Simulation summary

SevenNet-l3i5 (machine-learned potential) predicts that monoclinic SnHfZn2Mg2O8 (C2/m) (remark: without LO-TO splitting) has a top zone-centre optical mode of 654 cm⁻¹.
GGA-PBEsol predicts that orthorhombic CrHf2N3 (Immm) has a lowest optical phonon frequency at Γ (imaginary shown as negative) of 135.7 cm⁻¹.
PET-MAD-S 1.6 (machine-learned potential) gives tetragonal ordered Hf0.5Zr0.5O2 (I-4m2) (-0.75% biaxial strain in the (001) plane) a mean phonon thermal conductivity κ_ph at a temperature of 300 K of 7.169 W/(m·K), a κ_lat ⊥ c at 300 K of 9.139 W/(m·K), a lattice thermal conductivity κ_L along c at 300 K of 3.228 W/(m·K) and a direction-averaged lattice contribution to the thermal conductivity at 300 K with every element isotopically pure of 7.196 W/(m·K).
PET-OMAD-S (machine-learned potential) predicts that monoclinic TaSrP2O8 (C2/m) (+1% biaxial strain in the (001) plane) has an average volume per atom of 13.7 Å3/atom.
MACE-MPA-0 (machine-learned potential) predicts that orthorhombic B4Al2N3P3 (C222) (remark: doubtful: it relaxed to a cell whose proportions differ from the given one's by over 8%) has a lowest optical phonon frequency at Γ (imaginary shown as negative) of 130.0 cm⁻¹.
rigid-ion Morse (force field) predicts that BaSr2O3 (Immm) has a G_H of 21.86 GPa, an E_Hill of 57.96 GPa, an isotropic Poisson ratio (VRH) of 0.326, a longitudinal acoustic velocity (polycrystalline average) of 4.048 km s⁻¹, a speed of sound (shear waves, polycrystal) of 2.058 km s⁻¹ and an elastic Debye temperature θ_D of 255.8 K.
HSE06 predicts that Mg4SeTe3 (I-42m) (-1.6% biaxial strain in the (001) plane) has a calculated bandgap energy of 3.10 eV.
r²SCAN+SOC gives FrAgF5 (C2/m) a density of states within about 0.2 eV of the Fermi energy of 0.074 states/eV per atom.